originally adsorbate-free amorphous Al<sub>2</sub>O<sub>3</sub> following an uptake of 2.7 HBr per nm², 1.11 nm² cell by r²SCAN+rVV10 (remark: a rebuilt layer, which a real surface needn't reach; from a provisional projection; one patch of a glass that a learned potential made) → average ICOHP of the Br-Al bonds for added Br coordinated to 1 Al -6.10 eV, mean ICOBI per Br–Al bond, added Br with 1 Al neighbours 0.78